DFT results

We ran PBEsol on r²SCAN geometries on Na dissolved in Mo in Im3̄m, No. 229 (remark: the same calculation in r2SCAN missed its lab check on differences between solutes) and found that its equilibrium activation energy for diffusion by the vacancy mechanism, relative to its most stable site is 4.00 eV.